Formula, Space group, Functional, Magnetic moment [μB per atom]
monoclinic Pd13Ga2, "C2/m, monoclinic", r²SCAN, 0.00
tetragonal LaGaSi, "I41md, tetragonal", r²SCAN+rVV10, 0.00
YAs, F-43m, r²SCAN+rVV10, 0.00
GdIrGe, Pnma, r²SCAN+rVV10, 0.00
monoclinic Sc4CN, "C2/m, monoclinic", revTPSS, 0.00
WGe2, Pnma, r²SCAN, 0.00
tetragonal ordered Hg0.2Cd0.8S, "I-4, tetragonal", r²SCAN+rVV10, 0.00
hexagonal Ca2Mg3Al, "P63/mmc, hexagonal", r²SCAN+rVV10, 0.00
LaMn3Rh4O12, R-3, HSE, 0.00
Ra2Ru3O8, C2/m, r²SCAN, 0.00
Sc2Cu5Ga3, Cmc21, r²SCAN, 0.00
12R-Ba4CeMn3O12, -, r²SCAN, 0.00